BEEF-vdW on rev-vdW-DF2 geometries predicts that an ordered monolayer of the sulfonic acid C6H6O3S (R-SO3H → RSO3* + ½ H2, R = phenyl) on (111) face of bare rhodium (areal density 3.22 nm⁻², 1-molecule supercell) (remark: not checked against measurements) has an average reaction energy per adsorbate (uncoated surface and gas as reference, negative = favourable) of -0.90 eV and a substrate work function before coating of 5.37 eV.
r2SCAN gives an In atom (neighbours O at 2.11, 2.21, 2.23, 2.24 and 2.26 Å; nearest metal Zn at 2.96 Å; 1.99 Å from the defect) at an O vacancy holding one H (charge 0; as H on metal; the missing O was bonded to 3 In; nearest metals In at 1.8 Å, In at 2.0 Å, In at 2.2 Å, Zn at 3.1 Å and Zn at 3.3 Å) in reduced-density amorphous InGaZnO4 (ρ = 4.75 g cm⁻³) (remark: a learned potential made the glass; it may ionize in a larger cell; this form is never the stable one in HSE06) a s-orbital spin population in the atom's PAW sphere of 0.051 electrons, a p-electron spin moment of the atom within its PAW sphere of 0.037 electrons and a local d spin magnetization in the PAW sphere of 0.011 electrons.
r2SCAN+rVV10 gives the reaction Si-N + HCl → Si-Cl + H-N of one molecule with one Si-N bond in a-Hf2Si2O5N2 (at one 1.7 Å bond picked for a low transition state, with the attacked Si bonded to 3 O and 1 N, and the leaving N to 2 Si and 2 Hf at angles of 88°, 121° and 142° to the bond, at the transition state) (remark: a learned potential made the glass; the highest of 2 saddles; the attacked bond doesn't fully break) an imaginary frequency ν‡ with the rest of the glass network frozen of 259 cm⁻¹, an interatomic distance from the attacked Si center to the leaving-group N of 1.74 Å, a r(Si_attacked–Cl_molecule) of 2.88 Å, a Cl(molecule)–H(transferred) distance of 1.42 Å and a leaving N–transferred H separation of 1.46 Å.
r2SCAN+rVV10 on r2SCAN geometries gives (111) cleavage of Pt3Ti (space group Pm-3m) (L1₂ structure, cleaved between planes 2.26 Å apart, both faces terminated by mixed Pt–Ti layers) (remark: not checked against measurements) a relaxed work of separation W_sep in the 1×1 surface cell (both surfaces combined) of 4.40 J m⁻², a rigid W_sep (both faces together, unrelaxed) of 4.72 J m⁻² and a critical stress σc for rigid cleavage, estimated at the r²SCAN peak-stress opening of 32.8 GPa.
DD-RSH-CAM predicts that a Mg-for-Ga substitution in AlAs8Ga7 (space group F-43m) (ordered alloy, 24g, As×4 at 2.46 Å on average) (remark: this method missed its lab check) has a highest stable charge state of 0.00 e and a minimum stable charge q_min of -1 e.
r2SCAN+rVV10//rev-vdW-DF2 gives the reaction AlH3(N(CH3)3)* → AlH2(N(CH3)3)* + H* on Al/Ni-terminated NiAl(110) precovered with 0.6 iPr-amd per nm² (1.64 nm² cell, iPr-amd: N,N'-diisopropylacetamidinate) (remark: the same calculation in rev-vdW-DF2 missed its lab check on clean surfaces' barriers) an activation energy (Ea) relative to the adsorbed reactant state of 0.07 eV and a TS energy vs. gas-phase reactant of -2.19 eV.
r2SCAN gives interfacial Ge in the Rh(111)/N-TiN(111) coincidence interface (N-terminated TiN) (one solute per 1.00 nm² of interface, lattice-matched at 16:13 surface cells with a 13.9° twist, mismatch strain of -0.4% and -0.4% taken up by TiN) (remark: this method missed its lab check; an idealized interface, with no sites tried inside the TiN; the host has moments that may be an artifact) a solute-induced change in the work of separation per solute atom in the Rice-Wang model, solute on the Rh side after fracture (negative = embrittling) of -0.80 eV and a change in work of separation per unit area (solute on the Rh fracture surface) of -0.13 J m⁻².
HSE06-D3(BJ)//r2SCAN+rVV10 predicts that the reaction O-H* + Ti(NMe2)4 → O-Ti(NMe2)3* + HNMe2 (first ligand exchange) on Si(111), with one OH on each top Si atom (1.15 nm² cell) (remark: not checked against measurements) has an energy change on reactant adsorption (adsorbed minus separated) of -0.78 eV, a reaction energy from separated reactants to separated products of -1.34 eV, an E_rxn at the preferred site among those considered (non-interacting reactants to non-interacting products) of -1.48 eV, an energy of the adsorbed products relative to the separated reactants, prior to desorption of -1.71 eV and an energy change on desorption of the product molecule (adsorbed → gas) of 0.37 eV.